Calculated properties

A C atom (bonded to 3 H and Al; one of 2 alike) of intact adsorbed AlMe2Cl on non-crystalline SiO2 carrying 4.1 fluorine atoms per nm² of surface (0.69 nm⁻² coverage) was studied in r2SCAN+rVV10 (remark: one small patch, and a learned potential made the glass; the surface is metastable, as it has a lower form; at best metastable, as a reacted form is lower), where its bond length C-H equals 1.09 Å, its bond length C-Al equals 1.94 Å and its height above the adsorbate-free surface's top heavy atom equals 1.9 Å.
AlN:Ga,Y (16.7 and 16.7 cat%, respectively), layered hexagonal structure with the layers fixed flat (fully relaxed, single Al32Ga8Y8N48 SQS) was studied in DFT (LDA) (remark: not checked against measurements), where its energy relative to the wurtzite phase equals 223.5 meV per formula unit.
one C atom on free-standing monolayer 1H-WSe2 with a double Se vacancy spanning both faces at minimum separation was studied in rev-vdW-DF2 on r2SCAN+rVV10 geometries (remark: r2SCAN+rVV10 missed the one such barrier measured; bonds of the sheet break open; only between two bound sites, not for getting free; partly strain, at r2SCAN+rVV10's lattice constant), where its barrier to pass through the sheet from where it lands equals 0.35 eV.
Within DD-PBE0 on HSE06 geometries, the Ge_Al–Ge_Al complex in aluminum nitride (charge +1, spin 1/2, about Cs symmetry, nucleus: N with 3 Al at 1.90 to 1.91 Å and 1 Ge at 1.94 Å, 1.94 Å from the atom with the most spin, mean of 2 alike) (remark: this charge is never the stable one) is found to have an isotropic ¹⁴N hyperfine coupling a of 36.7 MHz, an axial ¹⁴N hyperfine coupling b (A∥ = a + 2b) of 2.98 MHz, a quadrupole coupling eQVzz/h of ¹⁴N of 1.69 MHz and a net spin on the atom (in its Voronoi cell) of 0.067 electrons.
Within RPBE//rev-vdW-DF2, the reaction SiHCl3* → SiHCl2* + Cl* on Si-terminated MnP-type RhSi(011) (axes b < a < c) precovered with 3.8 CH2CHCH2 per nm² (1.58 nm² cell) (remark: the layer has a lower arrangement that the search missed; the layer rearranges into a higher form than its reference, and a lower one may exist; the clean surface's value is doubtful; the saddle is mainly another motion than the bond's breaking; it binds differently on the clean surface; further bonds break past the saddle) is found to have an energy of the transition state less that on the clean surface, both relative to the gas of 0.40 eV.
Within HSE06 (partly with r2SCAN force constants) + T-matrix and Boltzmann transport, I_C in 3C-silicon carbide in F-43m, No. 216 (N_defect = 1e20 cm^-3, charge state +1, free-carrier scattering omitted) (remark: the same calculation in r2SCAN missed its lab check on dopants that give free carriers; the defect's scattering is probably a little low; from a small supercell, whose images affect the defect strongly) is found to have a mean phonon-defect scattering rate (2 THz) of 2.7 ns⁻¹, a mean phonon-defect scattering rate (3 THz) of 150 ns⁻¹, a mean phonon-defect scattering rate (4 THz) of 240 ns⁻¹, a mean phonon-defect scattering rate (6 THz) of 62 ns⁻¹, a mean phonon-defect scattering rate (8 THz) of 110 ns⁻¹ and a mean phonon-defect scattering rate (12 THz) of 110 ns⁻¹.
Within rev-vdW-DF2, AbA-BcB-CbC-AcA-stacked 4-layer MoS2 (stacking notation starts at the bottom, capitals mark anions) (remark: not checked against measurements; this method probably binds layers somewhat too strongly) is found to have an interlayer binding energy (per interface) of 22.70 meV/Å².
Within RPBE//rev-vdW-DF2, CH3C-covered Ir(100) (in-plane cell area 1.19 nm²) (remark: the surface itself rearranges; a forced packing, past saturation) is found to have a mean formation energy per adsorbate (13.4 per nm², against CH4(g) and H2(g)) of 3.61 eV.
Within B3LYP-D4/C-PCM, the SiF3-Si(SiH3)2GeH3/F⁻ etch reaction (SiGe cluster model, Si-Si bond breaking, aqueous) (associative pathway, 3 additional explicit waters, etchant concentration 1 mol/L) (remark: this method missed its lab check; the vibrations don't confirm a saddle) is found to have a Gibbs energy rise at 25 °C (between the two points that set ωB97M-V's barrier) of 64.1 kJ/mol.
Within ωB97M-V//ωB97X-D3(BJ), the gas-phase dissociative ionization e⁻ + RhCp(vtms) → Rh(vtms)⁺ (rearranged) + Cp + 2 e⁻ (vtms: vinyltrimethylsilane) (remark: not checked against measurements) is found to have a thermochemical threshold energy at 0 K of 9.90 eV.
Within HSE06 on r2SCAN+rVV10 geometries, wurtzite-structure ZnO with 8.33% cation-site occupancy by lanthanum and 4.17% charge-compensating metal-site vacancies (cell relaxed to zero stress, single Zn42La4O48 SQS, lowest-energy polarization inversion path found with no imposed uniformity, 48 f.u.) is found to have a theoretical band gap (at the transition state) of 2.69 eV.
Within rev-vdW-DF2, the surface reaction SiH2I2* → SiHI2* + H* on nickel-terminated δ-Ni2Si(100) (axes b < a < c) precovered with 5.7 iodine atoms/nm² (in-plane cell area 1.05 nm²) is found to have a Si-H distance in the transition state (breaking bond) of 2.79 Å, a magnitude of the transition state's imaginary frequency (rigid slab) of 407 cm-1, a net Bader charge on the adsorbate in the transition state of -0.15 e and a zero-point correction to the forward barrier of -0.06 eV.
an Mo atom inserted into amorphous Sc2O3 (EF at midgap) was studied in DFT-r2SCAN (remark: not checked against measurements; a learned potential made the glass), where its most stable charge state equals 4 e.
Within PBEsol on HSE06 geometries, Al on Ge's site in α-quartz GeO2 in P3121 (charge +1, spin 1, about C2 symmetry, nucleus: Al with 4 O at 1.68 to 1.84 Å, part of the defect, 1.84 Å from the atom with the most spin) is found to have a quadrupole coupling eQVzz/h of ²⁷Al of -15.5 MHz and a net spin on the atom (in its Voronoi cell) of -0.015 electrons.
Within DFT-r2SCAN, the recoil ejection of Mo from the surface of bare β-Mo2N(001) (kick along the outward normal to the Mo atom, which has 2 Mo-N bonds to the surface and lies 0.43 Å below the highest atom, 1.44 nm² cell at 0 K) (remark: not checked against measurements) is found to have a frozen-atom removal energy (to take neutral Mo far away with every atom frozen) of 7.59 eV.
the aqueous cleavage of the Si-O bond of Si(OH)3-OB(OH)3⁻ (a cluster model of borosilicate glass) by HF with HCl (3 additional explicit water molecules, 1 M preassociated etchant, associative pathway) was studied in r2SCAN-D4/SMD//B3LYP-D4 (remark: this method missed its lab check; the change with temperature is unreliable), where its log10 of the Eyring rate per bond in s⁻¹ (80 °C, 1 mol/L of preassociated etchant) equals 6.1.
Within r2SCAN-D4/SMD//B3LYP-D4, the aqueous cleavage of the Si-O bond of Si(OH)2F-OSi(OH)3 (a cluster model of SiO2) by HF (1 further explicit water, etchant at 1 mol/L, associative path) (remark: this method missed its lab check; the change with temperature is unreliable) is found to have a log10 of the Eyring rate per bond in s⁻¹ (80 °C, 1 mol/L of etchant) of 4.7.
Within rev-vdW-DF2, the dissociation step *HfH(NH) → *HfH + *NH on the (100) facet of HfN terminated by both Hf and N (remark: this method missed its lab check) is found to have an activation barrier from the adsorbed reactant of 2.37 eV.
Within r2SCAN+rVV10, a gain peak (mostly the umbrella of CH3 bonded to N) in the infrared difference spectrum (after less before, reacting groups only, field normal to the surface, 20 cm-1 line width) of the step Ge-H* + Hf(NMe2)4 → Ge-Hf(NMe2)3* + HNMe2 on Ge(111), with one H on each top Ge atom (1.2 nm² cell) (remark: not checked against measurements; the product may have lower forms) is found to have an infrared intensity gained (per cell, as that of one line of the same height) of 1.9 km/mol.
Within DFT-r2SCAN, an O atom (bonded to 2 In and 1 Ga; 2.94 Å from the defect) at an O vacancy (charge 0; the missing O was bonded to 2 In and 2 Zn; nearest metals In at 1.3 Å, Zn at 2.1 Å, In at 2.4 Å, Zn at 3.1 Å and Zn at 3.1 Å) in amorphous phase of In-Ga-Zn-O with 2:1:3 cation stoichiometry (remark: not checked against measurements; a learned potential made the glass; with the core hole its sign may differ) is found to have an initial-state O 1s binding-energy shift (relative to its element's mean in the defect-free film) of -0.28 eV and an initial-state O 1s binding-energy shift (relative to the same atom without the defect) of -0.08 eV.
Within r2SCAN+rVV10, KTaO3 (perovskite) ((111) film at 0% biaxial strain, space group Pm-3m) (remark: not checked against measurements) is found to have a mean bond length of K of 2.816 Å, a shortest bond of K of 2.816 Å, an effective coordination number of K of 12.0, a largest displacement of K from its ideal site of 0.00 Å, a mean bond length of Ta of 1.991 Å and a shortest bond of Ta of 1.991 Å.
The 15 O atoms (those within 4 Å of the defect) at an O vacancy holding one H (charge -1; as H on metal; the missing O was bonded to 3 In and 1 Ga; nearest metals In at 1.8 Å, Ga at 1.9 Å, In at 2.4 Å, In at 2.8 Å and In at 3.4 Å) in amorphous phase of In-Ga-Zn-O with 10:1:1 cation stoichiometry was studied in DFT-r2SCAN (remark: not checked against measurements; a learned potential made the glass; it may ionize in a larger cell; metals trap two of the electrons, and in HSE06 such forms are almost never as stable as charge +1; without the cell's charged background, about 0.2 eV higher per unit of positive charge), where its mean initial-state O 1s binding-energy shift (relative to the same atoms without the defect) equals -0.12 eV.
Within HISS + one-dimensional multiphonon theory with HSE06 coupling, Zr on Y's site in cubic Y2O3 in Ia-3 (on the Y site with 6 O neighbours at a mean 2.28 Å, net spin 1 μB at charge 0 and 0 μB at charge -1, in a metastable form at charge 0) (remark: such values missed their lab check badly, and real capture can be far faster) is found to have a direct multiphonon capture cross-section at 300 K (electron capture at charge 0) of 1.2e-15 cm².
An N atom (in C16H40N4Ta, which has no bond to the surface; bonded to H, 2 C and Ta) of reacted Ta(NtBu)(NEt2)3 (turned into C16H40N4Ta (with H from the slab, with no bond to the surface)) on H/Ru(0001) (1 ML, fcc hollow) (0.63 nm⁻² coverage) was studied in r2SCAN on r2SCAN+rVV10 geometries (remark: other products may be lower; the hole is probably overscreened in this small cell), where its Bader charge of N (with the core hole, counting its charge) equals -1.24 e and its adsorbate's gain of Bader electrons with the core hole (which overstates the charge transfer) equals 0.34.
Within DFT-r2SCAN, an O atom (bonded to 1 Ti at 2.01 Å and 2 Hf at 2.02 to 2.16 Å; 2.8 Å from the defect's centre; 2.2 Å into the amorphous HfO2 from the electrode's outer plane) at C on O's site (0.4 Å outside the electrode's outer plane) in a stack of Ti3AlC(001)/a-HfO2/Ti3AlC(001) MIM structure (remark: one small model of the interface; includes a wider rearrangement of the stack; atoms move off their sites; the stack's own moments are left out) is found to have a Bader charge of O (ground state) of -1.37 e and a gain of electrons on the atom with a core hole (in the bands within about 1 eV of the Fermi level) of -0.01.
Within r2SCAN+rVV10//rev-vdW-DF2, the reaction Si2H6* → 2 SiH3* on Si-terminated tetragonal MoSi2(112) precovered with 19.4 Mo per nm² (1.24 nm² cell) (remark: the same calculation in rev-vdW-DF2 missed its lab check on clean surfaces' barriers; the surface itself rearranges; the layer rearranges into a lower form than its reference; an adsorbed state may be short-lived; it may split as it lands; the path may rise further; only an estimate, as no saddle converged; further bonds break past the saddle) is found to have an activation barrier from the adsorbed reactant of 0.12 eV.
Within ωB97M-V//ωB97X-D3(BJ), the homogeneous gas reaction in which WH3Cl3 and SiH4 swap ligands to yield WH4Cl2 and SiH3Cl (remark: not checked against measurements) is found to have an activation enthalpy at 298 K (from separated reactants, singlet path) of 62.0 kJ/mol.
the reaction Zr(CH3)2(Cp)* → Zr(CH3)(Cp)* + CH3* on Si-terminated ZrSi2(021) (axes c < a < b) was studied in optB88-vdW//rev-vdW-DF2 (remark: the same calculation in rev-vdW-DF2 missed its lab check), where its activation barrier from the adsorbed reactant equals 0.19 eV.
An O atom (bonded to 1 In and 2 Ga; 3.51 Å from the defect) at an O vacancy with one H 2.6 Å away (charge -1; as H on metal; the missing O was bonded to 1 In, 1 Ga and 2 Zn; the metals nearest to the vacant site are Ga at 1.6 Å, In at 1.7 Å, Zn at 2.2 Å, Zn at 2.3 Å and Zn at 3.6 Å) in amorphous phase of In-Ga-Zn-O with 2:1:1 cation stoichiometry was studied in HSE06 on r2SCAN geometries (remark: such values missed their lab check; a learned potential made the glass; metals trap two of the electrons, and in HSE06 such forms are almost never as stable as charge +1), where its quadrupole coupling C_Q of ¹⁷O equals 4.53 MHz.
A C atom (bonded to 3 H and N; C-N 1.44 Å) of intact adsorbed Al(NMe2)3 on bare CoSi2(111), ending in a Si-Co-Si trilayer (coverage 0.91 per nm²) was studied in r2SCAN+rVV10, where its shortest bond length C-H equals 1.09 Å, its longest bond length C-H equals 1.10 Å and its height above the adsorbate-free surface's top heavy atom equals 3.4 Å.
A Zn atom (bonded to 4 O; 3.11 Å from the defect) at interstitial H (charge -1; as H on metal; nearest metals In at 1.9 Å, In at 2.0 Å, Zn at 2.8 Å, In at 2.9 Å and Zn at 3.1 Å) in non-crystalline In-Zn oxide of metal composition In:Zn = 1:2 was studied in HSE06 on r2SCAN geometries (remark: such values missed their lab check; a learned potential made the glass; usually not the lowest form at this charge), where its quadrupole coupling C_Q of ⁶⁷Zn equals 20.8 MHz.
A pair of substitutional titanium (replacing aluminum) and interstitial hydrogen atoms in ruthenium aluminide in Pm-3m, No. 221 (CsCl prototype, 108-site supercell, pair distance 3.47 Å, 1 common host neighbour, H coordinated by 2 Ru and 2 Al) was studied in PBEsol on rescaled r2SCAN geometries (remark: not checked against measurements), where its binding energy (positive if they attract) equals 0.000 eV.